First-principles data

The Cu(In) defect in bixbyite indium oxide [Ia3̄] (charge 0, spin 1, on the In site with 6 O at a mean 2.18 Å, about S6 symmetry, nucleus: In with 6 O at 2.13 to 2.22 Å, 3.3 Å from the atom with the most spin, mean of 6 alike) was studied in PBEsol on HSE06 geometries, where its e²Qq/h of ¹¹⁵In equals 116 MHz and its net spin within the atom's Voronoi cell equals -0.001 electrons. Within PBEsol on HSE06 geometries, the Co(Ga) defect in monoclinic InGaZnO₄ (IGZO) [P2/m] (Ga and Zn ordered in rows, charge 0, spin 2, about Cs symmetry, nucleus: In with 6 O at 2.16 to 2.24 Å, 3.66 Å from the atom with the most spin) is found to have an e²Qq/h of ¹¹⁵In of 185 MHz and a net spin within the atom's Voronoi cell of 0.001 electrons.